Simulation summary

Formula; Space group; Case; Method; Remark; E_f [eV]
Sb₆Se₄Te₅; P1̄; neutral H interstitial defect, 30-atom host supercell, chemical potentials taken from the elemental phases; MS-PBEl; doubtful: it includes the strain energy of another functional's geometry; 1.05